Calculated properties

DFT (r2SCAN) predicts that Nb4V2C3P3 (space group C2/c) has a states at the Fermi level per eV per atom of its element (Nb 4d) of 0.45, a states at the Fermi level per eV per atom of its element (V 3d) of 1.07, a states at the Fermi level per eV per atom of its element (C 2p) of 0.073 and a states at the Fermi level per eV per atom of its element (P 3p) of 0.12.
DFT (r2SCAN) predicts that monoclinic La2MgIn2 (space group #12) has a states at the Fermi level per eV per atom of its element (La 5d) of 0.74, a states at the Fermi level per eV per atom of its element (La 4f) of 0.065, a states at the Fermi level per eV per atom of its element (In 5s) of 0.016 and a states at the Fermi level per eV per atom of its element (In 5p) of 0.46.
DFT (r2SCAN) predicts that tetragonal CaPd2As2 (space group #123) has a states at the Fermi level per eV per atom of its element (Ca 3d) of 0.16, a states at the Fermi level per eV per atom of its element (Pd 4d) of 0.23, a states at the Fermi level per eV per atom of its element (As 4s) of 0.067 and a states at the Fermi level per eV per atom of its element (As 4p) of 0.29.
DFT (r2SCAN) gives Ir3In7 (space group Im-3m) a states at the Fermi level per eV per atom of its element (Ir 5d) of 0.45, a states at the Fermi level per eV per atom of its element (In 5s) of 0.068 and a states at the Fermi level per eV per atom of its element (In 5p) of 0.29.
DFT (r2SCAN) gives FeGe (space group Pnma) a states at the Fermi level per eV per atom of its element (Fe 3d) of 0.45, a states at the Fermi level per eV per atom of its element (Ge 4s) of 0.039 and a states at the Fermi level per eV per atom of its element (Ge 4p) of 0.15.
DFT (r2SCAN) gives monoclinic Y2Zn2InAl (space group #8) a states at the Fermi level per eV per atom of its element (Y 4d) of 0.96, a states at the Fermi level per eV per atom of its element (Zn 3d) of 0.014, a states at the Fermi level per eV per atom of its element (In 5s) of 0.009, a states at the Fermi level per eV per atom of its element (In 5p) of 0.23 and a states at the Fermi level per eV per atom of its element (Al 3p) of 0.26.
DFT (r2SCAN) predicts that Mg4IrPd3 (space group P4/mmm) has a states at the Fermi level per eV per atom of its element (Ir 5d) of 0.26 and a states at the Fermi level per eV per atom of its element (Pd 4d) of 0.14.
DFT (r2SCAN) gives Hf2BC (space group Cmcm) a states at the Fermi level per eV per atom of its element (Hf 5d) of 0.42, a states at the Fermi level per eV per atom of its element (B 2p) of 0.095 and a states at the Fermi level per eV per atom of its element (C 2p) of 0.12.
DFT (r2SCAN) predicts that C14 CeOs2 (space group P63/mmc) has a states at the Fermi level per eV per atom of its element (Ce 5d) of 0.40, a states at the Fermi level per eV per atom of its element (Ce 4f) of 1.09 and a states at the Fermi level per eV per atom of its element (Os 5d) of 0.69.
DFT (r2SCAN) predicts that orthorhombic Hf2ZrN (space group #65) has a states at the Fermi level per eV per atom of its element (Hf 5d) of 0.40, a states at the Fermi level per eV per atom of its element (Zr 4d) of 0.52 and a states at the Fermi level per eV per atom of its element (N 2p) of 0.062.
DFT (r2SCAN) gives rhombohedral Fe2Co3 (space group #166) a states at the Fermi level per eV per atom of its element (Fe 3d) of 0.26 and a states at the Fermi level per eV per atom of its element (Co 3d) of 0.51.
r2SCAN+rVV10 gives tetragonal Ca2AuBi (space group #123) a states at the Fermi level per eV per atom of its element (Ca 3d) of 0.29, a states at the Fermi level per eV per atom of its element (Au 5d) of 0.030, a states at the Fermi level per eV per atom of its element (Bi 6s) of 0.024 and a states at the Fermi level per eV per atom of its element (Bi 6p) of 0.42.
r2SCAN+rVV10 gives monoclinic Rb3ScPa2Te6 (space group #12) a states at the Fermi level per eV per atom of its element (Sc 3d) of 1.33, a states at the Fermi level per eV per atom of its element (Pa 6d) of 0.40, a states at the Fermi level per eV per atom of its element (Pa 5f) of 2.11, a states at the Fermi level per eV per atom of its element (Te 5s) of 0.002 and a states at the Fermi level per eV per atom of its element (Te 5p) of 0.030.
DFT (r2SCAN) gives monoclinic Pd2AgGa8 (space group #12) a states at the Fermi level per eV per atom of its element (Pd 4d) of 0.18, a states at the Fermi level per eV per atom of its element (Ag 4d) of 0.051, a states at the Fermi level per eV per atom of its element (Ga 4s) of 0.087 and a states at the Fermi level per eV per atom of its element (Ga 4p) of 0.22.
DFT (r2SCAN) gives Ca2ScS3 (space group P-3m1) a states at the Fermi level per eV per atom of its element (Ca 3d) of 0.16, a states at the Fermi level per eV per atom of its element (Sc 3d) of 1.14 and a states at the Fermi level per eV per atom of its element (S 3p) of 0.035.
DFT (r2SCAN) predicts that orthorhombic Cu8Ge2Si (space group #71) has a states at the Fermi level per eV per atom of its element (Cu 3d) of 0.084, a states at the Fermi level per eV per atom of its element (Ge 4s) of 0.062, a states at the Fermi level per eV per atom of its element (Ge 4p) of 0.35 and a states at the Fermi level per eV per atom of its element (Si 3p) of 0.30.
DFT (r2SCAN) predicts that tetragonal Pt9Sn2Ge (space group #123) has a states at the Fermi level per eV per atom of its element (Pt 5d) of 0.39, a states at the Fermi level per eV per atom of its element (Sn 5s) of 0.001, a states at the Fermi level per eV per atom of its element (Sn 5p) of 0.070, a states at the Fermi level per eV per atom of its element (Ge 4s) of 0.001 and a states at the Fermi level per eV per atom of its element (Ge 4p) of 0.085.
DFT (r2SCAN) gives ScMgZn2 (space group Fm-3m) a states at the Fermi level per eV per atom of its element (Sc 3d) of 0.68 and a states at the Fermi level per eV per atom of its element (Zn 3d) of 0.007.
DFT (r2SCAN) predicts that rhombohedral La3Ni2RhPt6 (space group #166) has a states at the Fermi level per eV per atom of its element (La 5d) of 0.49, a states at the Fermi level per eV per atom of its element (La 4f) of 0.066, a states at the Fermi level per eV per atom of its element (Ni 3d) of 0.52, a states at the Fermi level per eV per atom of its element (Rh 4d) of 0.56 and a states at the Fermi level per eV per atom of its element (Pt 5d) of 0.36.
DFT (r2SCAN) predicts that cubic YMgZn4 (space group #216) has a states at the Fermi level per eV per atom of its element (Y 4d) of 0.76 and a states at the Fermi level per eV per atom of its element (Zn 3d) of 0.008.
r2SCAN+rVV10 gives MgGaBi2 (space group P4/mmm) a states at the Fermi level per eV per atom of its element (Ga 4s) of 0.18, a states at the Fermi level per eV per atom of its element (Ga 4p) of 0.30, a states at the Fermi level per eV per atom of its element (Bi 6s) of 0.029 and a states at the Fermi level per eV per atom of its element (Bi 6p) of 0.66.
DFT (r2SCAN) predicts that trigonal CsNb6S8 (space group #147) has a states at the Fermi level per eV per atom of its element (Nb 4d) of 0.27 and a states at the Fermi level per eV per atom of its element (S 3p) of 0.042.
DFT (r2SCAN) gives rhombohedral Sc4Ni2Ir (space group #166) a states at the Fermi level per eV per atom of its element (Sc 3d) of 0.37, a states at the Fermi level per eV per atom of its element (Ni 3d) of 0.20 and a states at the Fermi level per eV per atom of its element (Ir 5d) of 0.083.
r2SCAN+rVV10 predicts that hexagonal VMoS4 (space group #187) has a states at the Fermi level per eV per atom of its element (V 3d) of 0.47, a states at the Fermi level per eV per atom of its element (Mo 4d) of 0.047 and a states at the Fermi level per eV per atom of its element (S 3p) of 0.032.